crystal; space group; case; method; remark; principal ¹⁷O hyperfine value (smallest in size) [MHz]; principal ¹⁷O hyperfine value (middle in size) [MHz]; principal ¹⁷O hyperfine value (largest in size) [MHz]; core-polarization part of the isotropic ¹⁷O hyperfine coupling [MHz]
monoclinic HfO2; -; F_{O}–H_{i} complex, charge -1, spin 1/2, on the O site with 3 Hf at a mean 2.08 Å, about C1 symmetry, nucleus: O with 3 Hf at 2.01 to 2.11 Å, 3.53 Å from the atom with the most spin; DFT-HSE06; this charge is never the stable one; -2.94; -3.13; -14.0; 2.33
alpha-quartz SiO2; P3221; Al on Si's site, charge +1, spin 1, about C2 symmetry, nucleus: O with 1 Si at 1.69 Å and 1 Al at 1.80 Å, with the most spin, mean of 2 alike; DFT-HSE06; HSE06, which gave the structure, may spread the hole too far; 34.1; 34.6; -135; 47.3